Calculated properties

## monoclinic HfO2 (#14), Al-H pair (Al_Hf–H_i), defect charge -2, C1 point symmetry
DFT (r2SCAN) results
mean distance from H to 2 Hf neighbours (for the defect's H): 2.083 Å
mean distance from Al to 2 O neighbours (for the defect's Al): 1.885 Å
net spin moment: 0 μB